First-principles data

With r²SCAN ΔSCF on r²SCAN+rVV10 geometries, we obtain for a surface Zr atom (bonded to 6 O, and to N of the adsorbate; 1.0 Å below the adsorbate-free surface's top heavy atom) beside the adsorbed product of the step O-H* + Ta(NtBu)(NEt2)3 → O-Ta(NtBu)(NEt2)2* + HNEt2 on hydroxylated m-ZrO2(001) at a bridging OH coverage of 7.5 nm⁻² (adsorbed at an areal density of 0.93/nm²) (remark: its lab check passed, but had no case like this; the product may have lower forms; less sure for a transition metal in a compound) a Zr 3d5/2 chemical shift referenced to the substrate's own Zr 3d5/2 line of -0.14 eV, a Zr 3d5/2 initial-state shift vs. the substrate line of -0.10 eV and a final-state (screening) contribution to the Zr 3d5/2 binding energy shift from the substrate line of -0.04 eV.
With PBEsol ΔSCF on r²SCAN+rVV10 geometries, we obtain for a Zr atom (bonded to 4 Cl, and to 2 N of the surface) of intact adsorbed ZrCl4 on AlN(10-10) with one NH2 on each surface Al atom and one H on each surface N atom (adsorbed at an areal density of 1.08/nm²) (remark: not checked against measurements; less sure for a transition metal in a compound) a Zr 3d5/2 binding energy shift relative to Zr bonded to 4 Cl in gas-phase ZrCl4 of -3.22 eV.